Compound  Space group  System  Method  Average electron effective mass [m₀]
Al2 Lu1 O6 Y1  P-3m1  +3.6% uniaxial deformation along [0001]  DFT (PBEsol)  0.38